Formula	Symmetry	System	Method	Result	experiment
ordered Hf0.5Zr0.5O2	Pmma, #51	start: r²SCAN, carriers: holes	G0W0@r2SCAN, with spin-orbit coupling where it matters, averaged at 300 K, over all directions	mean hole mass by G0W0 2.04 mₑ	-
monoclinic indium niobate	-	-	DFT (r2SCAN)	net moment 0.00 μB per atom	-
Ir2 Li1 Tb2	Immm, #71	-	r2SCAN+rVV10	energy of formation -0.71 eV per atom	-
K1 Ni1 O2	C2/m, #12	-	r2SCAN+U	bulk modulus 41 GPa	-
Ag6 Ge2 Ni1 O6	P-31m, #162	-	DFT (r2SCAN)	width of the clear window above the lowest plasmon 0.67 eV; width of the hyperbolic range of photon energy 1.94 eV; chroma C* 43; lightness L* 69; redness a* 14; yellowness b* 40	-
scandium tribromide	P63/mcm, #193	-	r2SCAN+rVV10	shear modulus 7 GPa; Young's modulus 17 GPa	-
O9 Ti5	C2/m, #12	-	DFT-PBEsol	bulk modulus 178 GPa	-
CaFeCoB6	Imm2	-	DFT (r2SCAN)	density 4.58 g/cm³; energy above competing phases 67 meV/atom; cohesive energy 5.75 eV/atom; states at Fermi level 0.17 per eV per atom	-
tantalum phosphide	P-6m2, #187	-	DFT (r2SCAN)	shear modulus 132 GPa; Young's modulus 329 GPa	-
ordered In0.25Ga0.75N	P63mc, #186	(21-30) slab	DFT (r2SCAN)	surface energy 1.75 J/m²	-
Ag2 Be1 Se4 Si1	I-4, #82	-	DFT (r2SCAN)	density 5.29 g/cm³; energy above competing phases 15 meV/atom; cohesive energy 3.52 eV/atom	-
C1 F7 N1	R3m, #160	-	r2SCAN+rVV10	volume 13.9 Å³ per atom	-
Cs4 In1 Nb1 P4	I222, #23	temperature: 900, bands: hse06, carriers: holes, doping: 19	AMSET without the carriers' screening of phonons (r2SCAN's bands fitted to HSE06's, with spin-orbit coupling)	Seebeck coefficient with 10¹⁹ holes per cm³ at 900 K by AMSET 457 μV/K; peak power factor with holes at 900 K by AMSET 1.4 μW/(cm K²); peak power factor with holes at 900 K by AMSET along the best axis 3.8 μW/(cm K²); ratio of the best axis's peak power factor with holes at 900 K by AMSET to the worst axis's at that doping 30.1; peak figure of merit with holes at 900 K for an assumed lattice 0.12	-
LaZnAsO	R-3m	temperature: 300	Boltzmann equation in PET-MAD, on a structure that the potential relaxed and DFT didn't	mean lattice thermal conductivity at 300 K by the Boltzmann equation in a learned potential 6.03 W/(m K); lattice thermal conductivity in its best direction at 300 K by the Boltzmann equation in a learned potential 7.09 W/(m K); lattice thermal conductivity in its worst direction at 300 K by the Boltzmann equation in a learned potential 3.91 W/(m K); ratio of the best direction's lattice thermal conductivity to the worst's at 300 K by the Boltzmann equation in a learned potential 1.81; mean lattice thermal conductivity with one isotope of each element at 300 K by the Boltzmann equation in a learned potential 6.08 W/(m K); mean width of the phonons, as a share of their frequency, at 300 K by the Boltzmann equation in a learned potential 2.31 %	-
Fe1 I1 Sc1	F-43m, #216	spin-paired calculation	DFT (r2SCAN)	density 6.97 g/cm³; cohesive energy 3.13 eV/atom	-
Cu2 Se4 Si1 Tl2	Ibam, #72	-	hybrid DFT (HSE06)	volume 24.4 Å³ per atom	-
B2 Be1 Co3 Ti3	P-62m, #189	-	DFT-PBEsol	volume 10.2 Å³ per atom	-
In1 Rb1 S2	C2/c, #15	-	r2SCAN+rVV10	bulk modulus 29 GPa	-
Si2O3Se	Ima2	-	r2SCAN+rVV10	highest vibration at Γ, without the longitudinal shift 1139 cm⁻¹; strongest Raman line between 120 and 400 cm⁻¹ 287 cm⁻¹; scattering efficiency of the strongest Raman line between 120 and 400 cm⁻¹ 125.6 10⁻⁹ per cm and steradian; share of the strongest Raman line between 120 and 400 cm⁻¹ in the spectrum's area 45 %; scattering efficiency of all the Raman lines between 120 and 400 cm⁻¹, longitudinal ones aside 184.3 10⁻⁹ per cm and steradian	-
Cu1 Li1 Rh2 Sn2 Zr2	R3m, #160	temperature: 600, bands: hse06, carriers: holes, doping: 19	phonons at Γ and the response to a field (r2SCAN+rVV10)	static permittivity, as AMSET was given it 37.7; polar phonon's effective energy 21 meV	-
Nb1 Si1 Ti2	Cmcm, #63	-	DFT (r2SCAN)	density 5.52 g/cm³; energy above competing phases 26 meV/atom; cohesive energy 5.63 eV/atom; states at Fermi level 0.67 per eV per atom	-
K1 Te6 Y1 Zr2	P-31m, #162	-	DFT (r2SCAN)	density 4.55 g/cm³; energy above competing phases 25 meV/atom; cohesive energy 4.28 eV/atom	-
vanadia	P4/n, #85	temperature: 300	Boltzmann equation in r2SCAN+rVV10	mean lattice thermal conductivity at 300 K by the Boltzmann equation in r2SCAN 3.85 W/(m K); lattice thermal conductivity in its worst direction at 300 K by the Boltzmann equation in r2SCAN 1.76 W/(m K); ratio of the best direction's lattice thermal conductivity to the worst's at 300 K by the Boltzmann equation in r2SCAN 2.78; mean width of the phonons, as a share of their frequency, at 300 K by the Boltzmann equation in r2SCAN 4.70 %; share of the lattice thermal conductivity that is tunnelling between modes at 300 K by the Boltzmann equation in r2SCAN 16.00 %	V2O5 (Pmmn): thermal conductivity = 4.4 W/(m K) (298 K)
Ho1 Nb1 O3	Pma2, #28	-	r2SCAN+U	density 8.09 g/cm³; energy above competing phases -43 meV/atom	-
Ir1 Os1 Re6	Pmm2, #25	(021) slab	DFT (r2SCAN)	surface energy 3.24 J/m²	-
As1 Ga1 S1 Zn1	R3m, #160	-	r2SCAN+rVV10	shear modulus 41 GPa; Young's modulus 105 GPa	-
Ga1 Ge1 N3 Zn1	P21, #4	(101) slab	DFT (r2SCAN)	surface energy 1.60 J/m²	-
Nb2Mo	I4/mmm	spin-orbit: if heavy	DFT (r2SCAN)	resistivity at 300 K of a square wire 8 nm wide in r2SCAN, with any correction for spin-orbit coupling 16.8 μΩ cm	-
Ag1 Ir1 Mg2	P4/mmm, #123	-	DFT (r2SCAN)	shear modulus 46 GPa; Young's modulus 119 GPa	-
C2 Mn1 Pa1	P4/nmm, #129	-	DFT (r2SCAN)	largest atomic moment 1.91 μB; magnetisation 0.45 T; size of the spin polarisation at Fermi level 46 %; lead of parallel spins over the best other order 8.4 meV per magnetic atom	-
Ta2CuZn3	P63/mmc	(21-30) surface	DFT (r2SCAN)	surface energy 2.22 J/m²	-
Os2 Sn1 Zr1	Fm-3m, #225	-	DFT (r2SCAN)	density 14.46 g/cm³; energy above competing phases 56 meV/atom; cohesive energy 6.58 eV/atom	-